DFT results

crystal; symmetry; system; theory; remark; result
monoclinic Lu6O3N2; C2/m, #12; (100) in-plane biaxial strain of -1.5%; HSE12; -; density of states within about 0.4 eV of the Fermi level 0.261 states/eV per atom
orthorhombic TaY3O7; Cmcm, #63; -; HSEsol; -; calculated smallest direct gap 5.089 eV
BeHg2SeTe2; Imm2; -; HSE06 hybrid DFT; doubtful; hole mass (harmonic mean over directions) 0.171 m_e
hexagonal Sn8Co; P-62m, #189; -; HSE06 hybrid DFT; -; volume 24.9 Å³ per atom
orthorhombic CoHf15; Cmmm, #65; -; HSE06 hybrid DFT; doubtful: it includes the strain energy of another functional's geometry; formation energy 0.22 eV per atom
monoclinic Sn3C4; C2/m, #12; -; AM05; -; density of states within about 0.4 eV of the Fermi level 0.084 states/eV per atom
trigonal Pt2Co3; P-3m1, #164; -; DFT (PBEsol); -; "lattice constant a 2.631 Å; lattice constant c 21.13 Å; density 14.86 g/cm³; mean distance to the nearest neighbour 2.502 Å; shortest distance from Pt to its first shell of neighbours 2.607 Å; longest distance from Pt to its first shell of neighbours 2.885 Å"
tetragonal ordered MgIn0.75Ga0.25; P4/mmm, #123; -; AM05; -; density of states within about 0.2 eV of the Fermi level 0.356 states/eV per atom
trigonal ZrHf4S9Se; P3m1, #156; -; SevenNet-l3i5+D3(BJ) (machine-learned potential); -; bulk modulus 44 GPa
rhombohedral SrPbPBr; R3m, #160; with the lattice vectors of BaSrPBr; DFT (PBEsol); -; calculated smallest direct gap 1.359 eV
rhombohedral ZnTa2C; R-3m, #166; -; rev-vdW-DF2; -; formation energy -0.45 eV per atom
orthorhombic Al4CuNiRh2; Amm2, #38; P = 20 GPa; HSE06 hybrid DFT; -; volume 11.7 Å³ per atom
MgPb2I6; C2/m; -; r2SCAN+rVV10; doubtful; hole mass (harmonic mean over directions) 0.948 m_e
Hf4Pt4AlInSb2; I-4; -; OFR2; -; volume 20.5 Å³ per atom
cubic Sr2FeWO6 (strontium iron tungstate); Fm-3m, #225; -; r2SCAN meta-GGA; -; net magnetic moment 0.40 μB per atom
orthorhombic AuC6F5; Cmcm, #63; -; vdW-DF2; doubtful: it includes the strain energy of another functional's geometry; formation energy -0.61 eV per atom